When AgPt₂Y₂ (Immm) (on the lattice of Y2Pt2Cu) is calculated with r2SCAN, the EPC constant λ is 0.318 and the mean free path l_e of conduction electrons at 300 K is 7.367 nm.